We ran DFT-LDA on ZnGa₂SnO₆ in R3 (uniaxially strained by +1% along [112̄0]) and found that its calculated lowest direct band-gap energy E_dir is 1.916 eV.
We ran SCAN on PbZn₇S₇Se in P3m1 and found that its calculated lowest direct band-gap energy E_dir is 1.208 eV.